| compound | space group | case | method | remark | result |
|---|---|---|---|---|---|
| hexagonal lanthanum oxide | - | nitrogen–vacancy defect pair (NO–VLa), charge +1, at a 4-fold site of O, C1 symmetry, local vibrational mode: the 2nd highest of 3, an asymmetric O-N-O stretch | DFT (r2SCAN) | its lab check passed, but had no case like this | isotope shift of the harmonic wavenumber (¹⁵N in place of ¹⁴N at the defect's N) -16.6 cm-1 |
| wurtzite gallium nitride | P63mc | boron–scandium defect pair (BGa–ScGa), charge 0, Cs symmetry, local vibrational mode: the 5th highest of 6, in a phonon gap | DFT (r2SCAN) | its lab check passed, but had no case like this | isotope shift of the harmonic wavenumber (¹⁰B in place of ¹¹B at the defect's B) 1.9 cm-1; isotope shift of the harmonic wavenumber (¹⁵N in place of ¹⁴N at an N 1.75 Å from the defect's B) -8.9 cm-1 |